DFT results

With PBEsol, we obtain for Zn4TeSe3 [P-43m] a lowest optical phonon at the zone centre (negative if imaginary) of 65.20 cm⁻¹ and a birefringence (extraordinary less ordinary index) of 0.000. Calculations on As2Te3 [C2/m] (+1.6% uniaxial deformation along [100], cell otherwise fixed) with PBE+D3(BJ) yield a lowest optical phonon at the zone centre (negative if imaginary) of 46.34 cm⁻¹.